Simulation summary

Formula & Case & Method & Remark & Result \\
\hline
a Ga vacancy near the interface of pseudomorphic In0.5Ga0.5As on InP(001) & 5.2 Å into the In0.5Ga0.5As from interface 1, at a site bonded to 4 As, Fermi level at the VBM of In0.5Ga0.5As, against α-Ga & HISS & one site in one model; a hybrid's energy for a metal is a doubtful reference; not checked against measurements & formation energy (q = -2) 5.17 eV; formation energy (q = -3) 5.87 eV \\
A-type La$_{2}$O$_{3}$ & $\mathrm{V_{La}}$-$\mathrm{Al_{La}}$ complex, defect charge of -3 & r2SCAN meta-GGA & such values missed their lab check, which had only other elements & ΔE$_{B}$(La 3d) relative to the perfect crystal (initial state, mean of 2 atoms 3.2 Å from the defect centre) -0.33 eV; initial-state La 3d BE shift vs. pristine bulk (one atom, 5.9 Å from defect center) -0.57 eV \\